[PBEsol on HSE06 geometries] Ge, iron in an interstitial position, at the measured lattice, charge +1, spin 3/2, about C3v symmetry, nucleus: Ge with 4 Ge at 2.45 to 2.53 Å and 1 Fe at 2.79 Å, 2.79 Å from the atom with the most spin, mean of 3 alike (remark: the isotropic part lacks core polarization): isotropic ⁷³Ge hyperfine coupling a = -3.83 MHz, axial ⁷³Ge hyperfine coupling b (A∥ = a + 2b) = -0.52 MHz
[r²SCAN on HSE06 geometries] zinc-blende SiGe, manganese in an interstitial position, an ordered alloy, charge +2, spin 5/2, about Td symmetry, nucleus: Ge with 4 Si at 2.40 Å, 4.91 Å from the atom with the most spin, mean of 4 alike (remark: the isotropic part lacks core polarization): isotropic ⁷³Ge hyperfine coupling a = -0.89 MHz, axial ⁷³Ge hyperfine coupling b (A∥ = a + 2b) = -0.35 MHz
[r²SCAN on HSE06 geometries] AlN, zirconium incorporated on the aluminum sublattice neighboring germanium incorporated on the aluminum sublattice, charge -1, spin 1/2, about Cs symmetry, nucleus: Ge with 3 N at 1.98 to 2.00 Å and 1 Zr at 2.60 Å, part of the defect, 2.6 Å from the atom with the most spin (remark: the isotropic part lacks core polarization): isotropic ⁷³Ge hyperfine coupling a = 78.2 MHz, axial ⁷³Ge hyperfine coupling b (A∥ = a + 2b) = -4.51 MHz
[r²SCAN on HSE06 geometries] wurtzite GaN in P63mc, Ge on Ga's site next to Li on Ga's site, charge +1, spin 1, about C1 symmetry, nucleus: Ge with 4 N at 1.83 to 1.90 Å, part of the defect, 3.87 Å from the atom with the most spin (remark: the isotropic part lacks core polarization): isotropic ⁷³Ge hyperfine coupling a = 0.63 MHz, axial ⁷³Ge hyperfine coupling b (A∥ = a + 2b) = -0.04 MHz
[HSE06] hexagonal La2O3 in P-3m1, Ge on La's site next to Ge on La's site, charge -1, spin 1/2, about C1 symmetry, nucleus: Ge with 3 O at 1.78 to 1.82 Å, part of the defect and with the most spin (remark: this charge is never the stable one; the isotropic part lacks core polarization): isotropic ⁷³Ge hyperfine coupling a = -510 MHz, axial ⁷³Ge hyperfine coupling b (A∥ = a + 2b) = -19.8 MHz
[PBEsol on HSE06 geometries] rutile GeO₂, osmium incorporated on the germanium sublattice, charge 0, spin 1, about D2h symmetry, nucleus: Ge with 6 O at 1.86 to 1.93 Å, 2.93 Å from the atom with the most spin, mean of 2 alike (remark: the isotropic part lacks core polarization): isotropic ⁷³Ge hyperfine coupling a = 6.24 MHz, axial ⁷³Ge hyperfine coupling b (A∥ = a + 2b) = 0.09 MHz
[PBEsol on HSE06 geometries] α-Al₂O₃, zirconium incorporated on the aluminum sublattice neighboring germanium incorporated on the aluminum sublattice, charge +1, spin 1/2, about C3 symmetry, nucleus: Ge with 3 O at 1.82 Å, part of the defect and with the most spin (remark: this charge is never the stable one; the isotropic part lacks core polarization): isotropic ⁷³Ge hyperfine coupling a = -917 MHz, axial ⁷³Ge hyperfine coupling b (A∥ = a + 2b) = -10.4 MHz
[DD-PBE0 on HSE06 geometries] C-type Y₂O₃, nitrogen incorporated on the oxygen sublattice neighboring germanium incorporated on the yttrium sublattice, charge +3, spin 1/2, on the Y site with 6 O at a mean 2.28 Å, about C1 symmetry, nucleus: Ge with 4 O at 1.85 to 1.94 Å and 1 N at 1.90 Å, part of the defect, 1.9 Å from the atom with the most spin (remark: the isotropic part lacks core polarization): isotropic ⁷³Ge hyperfine coupling a = 22.6 MHz, axial ⁷³Ge hyperfine coupling b (A∥ = a + 2b) = 0.54 MHz